Simulation summary

compound, space group, theory, result
TiIr3Ga2, No. 123, r²SCAN, ρ × λ (worst axis) 14.5 ×10⁻¹⁶ Ω m²
Tb3Ir3Ga8, Immm, r²SCAN, ρ × λ (worst axis) 35.5 ×10⁻¹⁶ Ω m²
Y4Co3Ga16, No. 123, r²SCAN, ρ × λ (worst axis) 106 ×10⁻¹⁶ Ω m²
Ca5Zn6, Cmmm, r²SCAN, ρ × λ (worst axis) 23.7 ×10⁻¹⁶ Ω m²
BiP, C2/m, r2SCAN+rVV10, ρ × λ (worst axis) 35.5 ×10⁻¹⁶ Ω m²
Sr8Ag2Zn, No. 8, r²SCAN, ρ × λ (worst axis) 64.5 ×10⁻¹⁶ Ω m²; transport spin polarisation -14 %
Hf2ZrNi4As4, Pm, r²SCAN, ρ × λ (worst axis) 164 ×10⁻¹⁶ Ω m²
Cr2VS4, No. 55, r²SCAN, ρ × λ (worst axis) 109 ×10⁻¹⁶ Ω m²
Rh2CuAl8, No. 12, r²SCAN, ρ × λ (worst axis) 23.6 ×10⁻¹⁶ Ω m²
Fe2MnAl, No. 123, r²SCAN, ρ × λ (worst axis) 15.2 ×10⁻¹⁶ Ω m²; transport spin polarisation 24 %
La2Rh4Sn3Bi, No. 115, r²SCAN, ρ × λ (worst axis) 52.5 ×10⁻¹⁶ Ω m²
Zr2RhGa2, P4/mbm, r²SCAN, ρ × λ (worst axis) 22.8 ×10⁻¹⁶ Ω m²
ordered Ba0.5Sr0.5Pd2Si, No. 187, r²SCAN, ρ × λ (worst axis) 229 ×10⁻¹⁶ Ω m²
LaMgB12, No. 123, r²SCAN, ρ × λ (worst axis) 38.8 ×10⁻¹⁶ Ω m²
Ca2Ni3Sn5, No. 72, r²SCAN, ρ × λ (worst axis) 23.3 ×10⁻¹⁶ Ω m²
Zr2Cu2Ga, No. 71, r²SCAN, ρ × λ (worst axis) 15.6 ×10⁻¹⁶ Ω m²; transport spin polarisation 8 %
BaPd4Ga6, P-6m2, r²SCAN, ρ × λ (worst axis) 22.0 ×10⁻¹⁶ Ω m²
PtRhTe3, R-3m, r2SCAN+rVV10, ρ × λ (worst axis) 31.7 ×10⁻¹⁶ Ω m²
Ta3PdN, No. 63, r²SCAN, ρ × λ (worst axis) 29.8 ×10⁻¹⁶ Ω m²
TaPd3Zn2, No. 123, r²SCAN, ρ × λ (worst axis) 13.3 ×10⁻¹⁶ Ω m²
BaAu, No. 62, r²SCAN, ρ × λ (worst axis) 30.9 ×10⁻¹⁶ Ω m²
Pd2MnAl, No. 123, r²SCAN, ρ × λ (worst axis) 34.8 ×10⁻¹⁶ Ω m²
Ca3Sn2N2, No. 139, r²SCAN, ρ × λ (worst axis) 66.1 ×10⁻¹⁶ Ω m²
Ti6Ge5, Ibam, r²SCAN, ρ × λ (worst axis) 42.4 ×10⁻¹⁶ Ω m²
SrCa2Ag2, No. 139, r²SCAN, ρ × λ (worst axis) 21.0 ×10⁻¹⁶ Ω m²
La4AlSn3, No. 25, r²SCAN, ρ × λ (worst axis) 237 ×10⁻¹⁶ Ω m²
CaMg2Pt, No. 62, r²SCAN, ρ × λ (worst axis) 21.4 ×10⁻¹⁶ Ω m²
Sr2Cu3Zn, No. 69, r²SCAN, ρ × λ (worst axis) 21.5 ×10⁻¹⁶ Ω m²
LaMgPd2, Pmmn, r²SCAN, ρ × λ (worst axis) 72.9 ×10⁻¹⁶ Ω m²
Zr4InC2Bi, P-6m2, r²SCAN, ρ × λ (worst axis) 92.6 ×10⁻¹⁶ Ω m²
Pt9Ga2Sb, No. 123, r²SCAN, ρ × λ (worst axis) 29.4 ×10⁻¹⁶ Ω m²
AgSn3Se6, R3, r2SCAN+rVV10, ρ × λ (worst axis) 81.2 ×10⁻¹⁶ Ω m²